perovskite SrTiO$_3$ with 4 Sr replaced by Ca in a supercell of 8 formula units, one quasi-random cell, (001) film at +2% biaxial strain, space group Pm | r2SCAN+rVV10 (remark: not checked against measurements; for one orientation of the dopants) | average in-plane stress (tensile positive) 3.7 GPa